Simulation summary

compound  system  functional  remark  initial-state contribution to the O 1s binding energy shift from the average over O atoms in the defect-free film [eV]  ΔE$_{B}$(O 1s, initial state) with respect to the same site in the defect-free cell [eV]
amorphous In-Ga-Zn-O (In:Ga:Zn = 1:3:2)  O atom (bonded to 2 Ga and 1 Zn; 3.02 Å from the defect) at an O vacancy (charge 0; the missing O was bonded to 2 Ga and 1 Zn; nearest metals Ga at 1.6 Å, Ga at 1.7 Å, Zn at 1.8 Å, Ga at 3.7 Å and Zn at 3.9 Å)  DFT-r2SCAN  not checked against measurements; a learned potential made the glass; with the core hole its sign may differ  0.11  0.04
low-density a-InGaZnO$_{4}$ (ρ = 5.24 g/cm³)  O atom (bonded to 2 In, 1 Ga and 1 Zn; 3.01 Å from the defect) at an O vacancy (charge 0; the missing O was bonded to 2 Ga and 1 Zn; nearest metals Zn at 1.4 Å, Ga at 1.7 Å, Ga at 2.8 Å, Ga at 3.6 Å and In at 3.7 Å)  DFT-r2SCAN  not checked against measurements; a learned potential made the glass; with the core hole its sign may differ  0.02  0.24